{"compound": "cadmium cobalt oxide (CdCoO3)", "space_group": "P-1, No. 2", "method": "r2SCAN+U", "mass density [g cm⁻³]": 6.67, "energy above the convex hull of competing phases [meV per atom]": 84}
{"compound": "silver tin telluride (Ag2Sn2Te3)", "space_group": "P-3m1, No. 164", "method": "r2SCAN+rVV10", "mass density [g cm⁻³]": 6.85, "energy above the convex hull of competing phases [meV per atom]": 45, "cohesive energy Ec [eV atom⁻¹]": 3.12}
{"compound": "NaPbVO4", "space_group": "P-1", "method": "r²SCAN", "mass density [g cm⁻³]": 5.61, "energy above the convex hull of competing phases [meV per atom]": -2, "cohesive energy Ec [eV atom⁻¹]": 5.04}
{"compound": "Na2AgI4", "space_group": "P1", "method": "r²SCAN", "mass density [g cm⁻³]": 4.47, "energy above the convex hull of competing phases [meV per atom]": 19, "cohesive energy Ec [eV atom⁻¹]": 2.35}